Calculated properties

PBEsol ΔSCF on r²SCAN+rVV10 geometries run on silanol-terminated SiO2 (α-cristobalite, (101) face) with 4.9 single ≡Si–OH sites per nm², N atom (in a molecule with no bond to the surface; bonded to 2 C and Sn; accepting an H bond from O; one of 3 alike) of intact adsorbed Sn(NMe2)4, adsorbed at a surface density of 0.61 × 10¹⁴ per cm² (remark: not checked against measurements) finished: core-level N 1s binding-energy shift (relative to N bonded to 2 C and Sn in gaseous Sn(NMe2)4) = 1.15 eV
HSE06 ΔSCF on r²SCAN geometries run on beta-trisilicon tetranitride, Sb incorporated on the N sublattice, charge -2, on the N site with 3 Si at 1.73 to 1.74 Å, atom: N with 2 Si at 1.65 to 1.66 Å, 2.7 Å from the defect (remark: such values missed their lab check) finished: core-level N 1s binding-energy shift (relative to the same site in the perfect crystal) = -3.34 eV, core-level N 1s binding-energy shift (relative to the mean over N's sites in the perfect crystal) = -3.24 eV